DFT results

Pd1 Rh2 Sn1 (I4/mmm, no. 139) by mBEEF -> D(E) averaged from about 0.2 eV below to about 0.2 eV above EF 1.254 states/eV per atom, ⟨vF⟩ 2.776 10⁵ m/s
Ru1 Se1 Te1 (P2_13, no. 198) by HISS -> theoretical band gap 1.60 eV
Cu5 Pt4 (I4/mmm, no. 139) by mBEEF -> D(E) averaged from about 0.4 eV below to about 0.4 eV above EF 0.738 states/eV per atom
K2SrCd2O4 (C2/m), neutral Sr-on-Cd antisite, 27-atom cell, from the pure elements by HSE -> E_form -2.26 eV
S3 Se5 Sn3 V1 (Pm, no. 6), 2D slab, 1 layer by DFT-LDA -> net magnetic moment μ 0.00 μB per atom
SnPtS2Te2 (Pm), Br substituting for Te (next to 1 Pt and 2 Sn), 1 in 8 by rVV10 -> D(E) averaged from about 0.4 eV below to about 0.4 eV above EF 0.329 states/eV per atom
As1 Au2 Fr1 (P2_1/m, no. 11), Sn incorporated on the As sublattice, 1 in 8 by GGA-PBEsol -> theoretical width of the largest electronic gap close to EF 0.668 eV, theoretical energy gap between occupied and unoccupied states 0.000 eV
SnGeSSe3 (C2/m), neutral Se vacancy (site 3 of 3), 24-atom cell, from the pure elements by rVV10 (remark: doubtful: it relaxed to a cell whose proportions differ from the given one's by over 8%) -> E_form 0.20 eV
Hg6 S2 Se3 Te1 (P-4m2, no. 115), neutral S vacancy, 24-atom cell by HSE -> theoretical width of the largest electronic gap close to EF 0.922 eV, theoretical energy gap between occupied and unoccupied states 0.922 eV
Mo2 N4 Ti1 V1 (P-6m2, no. 187) by r²SCAN -> D(E) averaged from about 0.4 eV below to about 0.4 eV above EF 0.389 states/eV per atom
Co2 Fe3 Mn2, thin film exposing the (110) face, about 11 Å thick (on the ordered crystal's own axes), with Pt for the outermost Co by WC -> net magnetic moment μ 1.76 μB per atom
As2 La1 Mg1 Ni2 (P-3m1, no. 164) by r²SCAN -> D(E) averaged from about 0.2 eV below to about 0.2 eV above EF 0.489 states/eV per atom
Cu1 Mg1 P1 (F-43m, no. 216), (110)-oriented surface, 4.1 Å film by N12-SX (remark: doubtful: it includes the strain energy of another functional's geometry) -> surface energy 0.75 J/m²
Au1 Ni1 Y1 (P2_1/c, no. 14) by DFT-LDA (remark: doubtful: it includes the strain energy of another functional's geometry) -> ΔEf -0.61 eV atom⁻¹
YFe2GeP (I4mm) by GGA-PBEsol -> unit cell dimension a 3.884 Å, cell parameter along the c axis 9.612 Å, ρ 6.969 g/cm³, mean NN distance 2.376 Å, shortest nearest-neighbor distance 2.185 Å
AmOBr (P4/nmm) by GGA-PBEsol -> largest local spin magnetic moment μ_spin 5.315 μ_B
pyrite-type PdSe2, Mn incorporated on the Pd sublattice, 1 in 8 by HSE -> D(E) averaged from about 0.4 eV below to about 0.4 eV above EF 0.442 states/eV per atom
RbK5As2 (P3m1), (11-20) surface, 8.7 Å film by HSEsol -> ionization potential 2.29 eV
Fe2 P2 U1 (I4/mmm, no. 139), Mn incorporated on the Fe sublattice, 1 in 10 by GGA-PBEsol -> unit cell dimension a 3.769 Å, cell parameter along the c axis 9.174 Å, ⟨dNN⟩ (dopant site, 4-fold coordination) 2.214 Å, per-atom volume change ΔV/V0 0.228 %
Fe5 Gd1 (P6/mmm, no. 191), neutral Fe vacancy (6-fold site), 36-atom cell, Fe-rich by PET-OMat-S (machine-learned potential) -> E_form 1.52 eV
B1 In1 Ni1 Rh2 (P4/mmm, no. 123), neutral In vacancy, 30-atom cell, from the pure elements by r2SCAN+rVV10 -> E_form 4.14 eV
Ti2CuAl3 (P63/mmc), (10-10) surface, 8.9 Å film by PET-OMat-S (machine-learned potential) -> surface energy 1.61 J/m²
C3 Ta3 W1 (R3m, no. 160), (11-20)-oriented surface, 7.7 Å film by r2SCAN+SOC (remark: doubtful: it includes the strain energy of another functional's geometry) -> surface energy 3.36 J/m²
Al4 Cu2 Nb3 (C2/m, no. 12) by GGA-PBEsol -> V/N 15.2 Å^3/atom
Po3 Ra2 Sr1 (P-3m1, no. 164), (10-10)-oriented surface, 13.1 Å film by HSE (remark: doubtful: the cell's symmetry or starting geometry may have kept it from a lower structure) -> theoretical band gap 1.13 eV
Fe1 Ga1 Zr4 (P4/mcc, no. 124), neutral Ga self-interstitial, 24-atom cell, from the pure elements by r2SCAN+rVV10 -> E_form 0.01 eV
Fe1 Li1 O6 Sn2 (C2/c, no. 15), (001)-oriented surface, 5.5 Å film by GGA-PBEsol (remark: not the ground state; doubtful: the result may have an error that comes from the set-up or the analysis) -> largest local spin magnetic moment μ_spin 3.668 μ_B
La1 Mn1 N1 Si1 (P4/nmm, no. 129), neutral Si vacancy, 32-atom cell by r²SCAN -> D(E) averaged from about 0.4 eV below to about 0.4 eV above EF 0.436 states/eV per atom, near-EF spin polarization -24.10 %, total spin magnetic moment of the cell 19.52 μ_B, largest local spin magnetic moment μ_spin 3.316 μ_B
Cu3 Ni2 Pt1 (P3m1, no. 156) by HSE -> net magnetic moment μ 0.35 μB per atom
Al2 N1 P1 (P-4m2, no. 115) by HISS (remark: doubtful: the average over energy may be far from the value at the Fermi level itself, and can even change the other way) -> D(E) averaged from about 0.4 eV below to about 0.4 eV above EF 0.026 states/eV per atom
Ge1 S6 Sn1 Zn2 (R3, no. 146) by PBEsol+D3 -> direction-averaged hole mass mh (harmonic mean) 0.500 m0
Pb3 S3 Se1 Sn1 (R3m, no. 160), (11-20)-oriented surface, 10.4 Å film by HSE (remark: doubtful: the cell's symmetry or starting geometry may have kept it from a lower structure) -> theoretical min. direct gap 1.322 eV